Simulation summary

When CoMoB (P-62m) is calculated with PBEsol, the magnetic moment per atom is 0.1 μB per atom.
We ran PBE+D3(BJ) on Br at a substitutional site (Br(Te)) in trigonal Te (doped at 1 in 27, biaxially strained by +1% in the (0001) plane) and found that its lattice parameter along the a axis is 4.353 Å.
When BiSnSr₂P₂ (P4mm) is calculated with PBE+D3(BJ), the theoretical band-gap energy is 0.0 eV.
We ran MEAM (force field) on the (110) surface of Co (Fm-3m) (8.6 Å film) and found that its γ_surf is 2.2 J m-2. Experiment gives Co (Fm-3m) a mean surface energy of 2.282 J/m² (high temperature, near melting point).
We ran PBE on GeSnSi₄N₈ (Pm) (remark: doubtful) and found that its reciprocal of the direction-averaged inverse hole effective mass is 1.418 m_e.
When Pt at the Fe position (Pt(Fe)) in CuNiFe (P3m1) (1/9 substitution) is calculated with MACE-MPA-0 (machine-learned potential), the energy of substitution is -0.7 eV.
We ran PBEsol on GaAlIn₃As₅(010) (Cm) (t_film = 8.4 Å) and found that its γ_surf is 0.6 J m-2.
When AlInSb₂(11-20) (R3m) (t_film = 6.7 Å) is calculated with PBEsol, the electron affinity is 4.7 eV.
When BiSbSTe₂ (R3m) is calculated with PET-OMAD-S+D3(BJ) (machine-learned potential), the Hill-averaged shear modulus GH is 23.84 GPa, the polycrystalline Young's modulus (Hill) is 61.59 GPa, the C11 is 85.97 GPa, the C12 is 29.47 GPa, the C13 is 37.94 GPa and the C33 is 63.10 GPa.
We ran PBEsol on a neutral Y-site vacancy (V(Y)) (next to 6 Mg and 6 Y) in Y₂Mg (R32) (24 atoms/cell) and found that its D(E) averaged from about 0.4 eV below to about 0.4 eV above EF is 1.314 states/eV per atom.
When RuNi(101) (P4/mmm) (t_film = 8.5 Å) is calculated with SevenNet-l3i5 (machine-learned potential), the γ_surf is 1.9 J m-2.
When AlGaNP (P3m1) is calculated with PET-OMat-S (machine-learned potential), the C44 is 51.13 GPa, the ν_VRH is 0.269, the HV (empirical estimate) is 9.100 GPa, the longitudinal sound velocity vl (polycrystalline) is 7.074 km/s, the isotropic aggregate VS is 3.977 km/s and the Debye temperature (elastic) is 529.1 K.
When In₃PAsSb(100) (Imm2) (t_film = 8.9 Å) is calculated with vdW-DF-cx (remark: doubtful: it includes the strain energy of another functional's geometry), the γ_surf is 0.6 J m-2.
When YbBaPBr(11-20) (R3m) (t_film = 6.7 Å) is calculated with PBE (remark: 4f levels left out), the ionisation energy is 3.1 eV.
When ilmenite SnZnO₃ is calculated with MACE-MPA-0 (machine-learned potential), the volume is 12 Å^3/atom.
When SiGe(010) (Ama2) (d_slab = 11.1 Å, hydrogen termination) is calculated with PET-MAD-S 1.6 (machine-learned potential), the E_surf with the bulk solid and H₂ molecules as reference states is 0.645 J m-2.